DFT results

Ru(0001) with a quarter monolayer of atomic oxygen adsorbed at hcp hollows in a (2×2) arrangement, C atom (bonded to 3 H and C) of intact adsorbed HNEtMe, θ = 0.99 nm⁻²
functional: r2SCAN+rVV10
bond length C-H: 1.09 Å
bond length C-C: 1.52 Å
height above the adsorbate-free surface's top heavy atom: 3.1 Å

adsorbate-free W(110), C atom (bonded to H and 2 C, and to W of the surface; C-C 1.44 to 1.45 Å, C-surface W 2.52 Å; one of 2 alike) of intact adsorbed benzaldehyde, θ = 0.88 nm⁻²
functional: r2SCAN+rVV10
bond length C-H: 1.09 Å
height above the adsorbate-free surface's top heavy atom: 2.2 Å

bare monoclinic ZrO2(-111), C atom (in C12H10Co2O6; bonded to H, C and 2 Co) of reacted dicobalt hexacarbonyl tert-butylacetylene (rearranged), coverage 0.75 per nm²
functional: r2SCAN+rVV10
remark: other products may be lower
bond length C-H: 1.08 Å
bond length C-C: 1.42 Å
shortest bond length C-Co: 1.93 Å
longest bond length C-Co: 1.97 Å
height above the adsorbate-free surface's top heavy atom: 3.7 Å

bare (010)-oriented β-Ga2O3 surface, C atom (bonded to H and 2 C; one of 4 alike) of intact adsorbed HfCp(NMe2)3, θ = 0.73 nm⁻²
functional: r2SCAN+rVV10
remark: the surface is metastable, as it has a lower form; partly dissociated, with a bond stretched by over 18%; a bond of the surface opens
bond length C-H: 1.08 Å
shortest bond length C-C: 1.37 Å
longest bond length C-C: 1.43 Å
height above the adsorbate-free surface's top heavy atom: 5.4 Å

adsorbate-free Ir(111), C atom (bonded to H, 2 C and Ir; one of 5 alike) of intact adsorbed (1,3-cyclohexadiene)(methylcyclopentadienyl)iridium, θ = 0.98 nm⁻²
functional: r2SCAN+rVV10
remark: partly dissociated, with a bond stretched by over 18%
bond length C-H: 1.09 Å
shortest bond length C-C: 1.42 Å
longest bond length C-C: 1.51 Å
bond length C-Ir: 2.23 Å
height above the adsorbate-free surface's top heavy atom: 3.9 Å

adsorbate-free Al(111), C atom (in C5H5Co; bonded to H, 2 C and Co; one of 5 alike) of the adsorbed product of the step Co(C5H5)(CO)* → Co(C5H5)* + CO* (earlier: CoCp(CO)2 dissociates at its bond to CO), θ = 0.91 nm⁻²
functional: r2SCAN+rVV10
remark: the product may have lower forms
bond length C-H: 1.08 Å
shortest bond length C-C: 1.42 Å
longest bond length C-C: 1.43 Å
bond length C-Co: 2.08 Å
height above the adsorbate-free surface's top heavy atom: 3.1 Å